{"formula": "Cr3 Rh1", "sg": "Pm-3n, cubic", "xc": "DFT-r2SCAN", "states at the Fermi level per eV per atom of its element (Cr 3d)": 0.99, "states at the Fermi level per eV per atom of its element (Rh 4d)": 0.70}
{"formula": "Dy3Ni19B10", "sg": "C2/m", "xc": "DFT-r2SCAN", "states at the Fermi level per eV per atom of its element (Dy 5d)": 0.32, "states at the Fermi level per eV per atom of its element (Ni 3d)": 0.60, "states at the Fermi level per eV per atom of its element (B 2p)": 0.28}
{"formula": "Al3 Ca3 Si2 Zn1", "sg": "P-62m, hexagonal", "xc": "DFT-r2SCAN", "states at the Fermi level per eV per atom of its element (Ca 3d)": 0.30, "states at the Fermi level per eV per atom of its element (Zn 3d)": 0.023, "states at the Fermi level per eV per atom of its element (Al 3p)": 0.31, "states at the Fermi level per eV per atom of its element (Si 3p)": 0.22}
{"formula": "Ca2 Ga1 Sn2", "sg": "C2/m, monoclinic", "xc": "DFT-r2SCAN", "states at the Fermi level per eV per atom of its element (Ca 3d)": 0.30, "states at the Fermi level per eV per atom of its element (Ga 4s)": 0.095, "states at the Fermi level per eV per atom of its element (Ga 4p)": 0.21, "states at the Fermi level per eV per atom of its element (Sn 5s)": 0.041, "states at the Fermi level per eV per atom of its element (Sn 5p)": 0.32}
{"formula": "Al1 Mg3 Sr1", "sg": "P2_1/m, monoclinic", "xc": "DFT-r2SCAN", "states at the Fermi level per eV per atom of its element (Sr 4d)": 0.79, "states at the Fermi level per eV per atom of its element (Al 3p)": 0.70}
{"formula": "SrCeZn4", "sg": "Imm2", "xc": "DFT-r2SCAN", "states at the Fermi level per eV per atom of its element (Sr 4d)": 0.78, "states at the Fermi level per eV per atom of its element (Ce 5d)": 1.32, "states at the Fermi level per eV per atom of its element (Ce 4f)": 0.70, "states at the Fermi level per eV per atom of its element (Zn 3d)": 0.008}
{"formula": "Hf1 Ni1 Pd1 Zn1", "sg": "I-4m2, tetragonal", "xc": "DFT-r2SCAN", "states at the Fermi level per eV per atom of its element (Hf 5d)": 0.29, "states at the Fermi level per eV per atom of its element (Ni 3d)": 0.44, "states at the Fermi level per eV per atom of its element (Pd 4d)": 0.19, "states at the Fermi level per eV per atom of its element (Zn 3d)": 0.004}
{"formula": "In6 Zn7", "sg": "R-3m, rhombohedral", "xc": "DFT-r2SCAN", "states at the Fermi level per eV per atom of its element (Zn 3d)": 0.007, "states at the Fermi level per eV per atom of its element (In 5s)": 0.12, "states at the Fermi level per eV per atom of its element (In 5p)": 0.36}